Simulation summary

HfZrIn$_{2}$ intermetallic (space group Cmmm, No. 65)
functional: r2SCAN
EFG tensor eigenvalue V$_{zz}$ for Hf: 15.5 ×10²¹ V/m²
electric field gradient asymmetry η at the hafnium nucleus: 0.12
magnitude of the Hf quadrupole coupling constant: 1260 MHz
highest Hf NQR frequency: 270 MHz
EFG tensor eigenvalue V$_{zz}$ for Zr: 5.24 ×10²¹ V/m²
electric field gradient asymmetry η at the zirconium nucleus: 0.19

C$_{12}$H$_{12}$NaO$_{12}$Y (space group C222$_{1}$, No. 20)
functional: r²SCAN+rVV10
slope of E$_{g}$ versus pressure: -106 meV/GPa
calculated band gap volume deformation potential: 3.84 eV
calculated hydrostatic deformation potential of the lowest direct gap (dE/d ln V): 3.84 eV
incompressibility K: 36.4 GPa

LaPtZnGa2 (space group Imm2)
functional: r2SCAN
nearest-neighbour Pt–Ga distance: 2.48 Å
nearest-neighbour Pt–Zn distance: 2.56 Å
nearest-neighbour La–Ga distance: 3.26 Å

strontium silver chromium selenide (SrAgCrSe$_{3}$) (space group P2$_{1}$/m, No. 11)
functional: r2SCAN
single-crystal elastic constant C46: -2.9 GPa

LaYNBr$_{3}$ (space group C2/m, No. 12)
functional: r²SCAN+rVV10
cell volume per atom: 27.5 Å3/atom

NiTeO$_{4}$ (space group P2/m, No. 10)
functional: r²SCAN+U+rVV10
bulk modulus B$_{0}$: 72 GPa

MnCoRuSn (space group F-43m)
functional: r2SCAN
abs. cross section per particle volume (small sphere in water, 400–700 nm): 10 μm²/μm³
abs. cross section per particle volume (small sphere in water, 700–1350 nm): 5.0 μm²/μm³

CaCu$_{4}$Zn$_{8}$ intermetallic (space group I4/mmm, No. 139)
functional: r2SCAN
imaginary part of the interband dielectric function at 0.5 eV: 168
imaginary part of the interband dielectric function at 0.75 eV: 68
imaginary part of the interband dielectric function at 1 eV: 50
imaginary part of the interband dielectric function at 1.25 eV: 36
imaginary part of the interband dielectric function at 1.5 eV: 21
imaginary part of the interband dielectric function at 2 eV: 13